Computed values

Phosphorus trapped by the cobalt vacancy in cobalt monosilicide (P2_13, no. 198) (6 Co and 4 Si neighbouring P, after migration of one Si from its own sublattice to that of Co, energy to create the vacancy included, P supplied by P2 gas, Co removed to a pure Co reservoir) was studied in r2SCAN+rVV10 on rescaled r2SCAN geometries (remark: not checked against measurements), where its E_sol (no ZPE) equals 2.65 eV and its heat of solution with the ZPE correction calculated in r2SCAN equals 2.69 eV.